DFT results

crystal; space group; system; theory; remark; result
w-aluminium nitride; -; Sr at the Al position; r2SCAN with HSE06 band edges; "a further charge may be stable; this method missed its lab check"; "highest stable charge 0.00 e; lowest stable charge -1 e"
monoclinic HfO2; P21/c; Pd on Hf's site, net spin 0 μB at charge -2 and 1 μB at charge -3; r²SCAN; such values missed their lab check; "relaxation energy (charge -2, from the geometry of charge -3) 1.17 eV; Huang Rhys factor (charge -2, from the geometry of charge -3) 22; effective phonon energy (charge -2, along the -2/-3 configuration coordinate) 47 meV; relaxation energy (charge -3, from the geometry of charge -2) 1.12 eV; Huang Rhys factor (charge -3, from the geometry of charge -2) 23; effective phonon energy (charge -3, along the -2/-3 configuration coordinate) 42 meV"
gas-phase dissociation CFCl2Br⁺ (in loosely held pieces) → CFClBr⁺ + Cl; -; -; ωB97M-V//ωB97X-D3(BJ); not checked against measurements; dissociation energy at 0 K 0.89 eV
gas-phase dissociative ionization e⁻ + SbH2(OMe) → SbH(OMe)⁺ + H + 2 e⁻; -; -; B2GP-PLYP-D3(BJ)//ωB97X-D3(BJ); not checked against measurements; thermochemical threshold energy at 0 K 10.28 eV
a-In–Ga–Zn–O with cation ratio In:Ga:Zn = 5:1:3; -; O atom (bonded to 1 In, 1 Ga and 2 Zn at 1.88 to 2.24 Å), pristine, quenched model 1; r2SCAN with semicore states; "such values missed their lab check; a learned potential made the glass"; quadrupole coupling C_Q of ¹⁷O -3.12 MHz
a-In–Ga–Zn–O with cation ratio In:Ga:Zn = 3:1:1; -; "O atom (bonded to 2 In and 1 Ga; 2.34 Å from the defect) at interstitial H (charge -1; as H on metal; nearest metals Ga at 1.6 Å, Ga at 2.1 Å, Ga at 3.1 Å, In at 3.2 Å and In at 3.2 Å)"; HSE06 on r2SCAN geometries; "such values missed their lab check; a learned potential made the glass; usually not the lowest form at this charge"; quadrupole coupling C_Q of ¹⁷O 6.05 MHz
an O vacancy near the interface of orthorhombic Hf0.5Zr0.5O2(100) on amorphous SiO2; -; 4.6 Å into the amorphous SiO2 from interface 2, at a site bonded to 2 Si, Fermi level at the VBM of orthorhombic Hf0.5Zr0.5O2, against O2 molecules; HSE06; "one site in one model; not checked against measurements"; "formation energy (charge +1) 4.58 eV; formation energy (charge 0) 5.29 eV"
gaseous YCl2I; -; name: dichloroiodoyttrium; CCSD(T)//ωB97X-D3(BJ); "not checked against measurements; probably a little low, as the bonds to iodine come out too short"; "vertical electron affinity 1.48 eV; anion vertical detachment energy 1.74 eV"
a-SiO₂ (4.1 F/nm²); -; "N atom (bonded to H and 2 C; donating an H bond to F) of intact adsorbed imidazole, adsorbate coverage of 0.69 per nm²"; HSE06 ΔSCF on r2SCAN+rVV10 geometries; "its lab check passed, but had no case like this; one small patch, and a learned potential made the glass; the surface is metastable, as it has a lower form"; core-level N 1s binding energy (from the vacuum level of the adsorbate-free surface, calibrated to one measured line) 407.88 eV
gaseous GaF2(CH3); -; -; HSE06-D3(BJ)//r2SCAN+rVV10; only r2SCAN+rVV10 has a lab check's verdict; dimerisation energy (per dimer, negative if bound) -1.68 eV
Si; Fd-3m; in shear on (001) along [110], other stresses relaxed; PBEsol; -; "true shear stress (at 21% shear strain) 12.3 GPa; true shear stress (at 24.5% shear strain) 12.9 GPa; true shear stress (at 26.2% shear strain) 12.7 GPa; true shear stress (at 28% shear strain) 12.3 GPa"
gaseous WCl5(NHMe); -; name: pentachloro(methylamido)tungsten; binary-encounter-Bethe (BEB) theory on Hartree-Fock orbitals with an ωB97M-V threshold; "not checked against measurements; Hartree-Fock's electronic state may differ from DFT's"; "total electron-impact ionization cross section at 70 eV 23.5 Å²; total electron-impact ionization cross section at 100 eV 22.9 Å²; total electron-impact ionization cross section at 200 eV 18.1 Å²; total electron-impact ionization cross section at 500 eV 10.5 Å²; total electron-impact ionization cross section at 1000 eV 6.37 Å²"